Simulation summary

A Zr atom (bonded to 4 Cl, and to O and Ir of the surface) of intact adsorbed ZrCl4 on p(2×2)-O/Ir(111) (0.25 ML, fcc hollow) (coverage 0.98 per nm²) was studied in RPBE ΔSCF on r2SCAN+rVV10 geometries (remark: its lab check passed, but had no case like this; its calibration, in a metal, may not carry over; less sure for a transition metal in a compound), where its Zr 3d5/2 BE (vs. E$_{F}$, one-point calibration to experiment) equals 180.85 eV.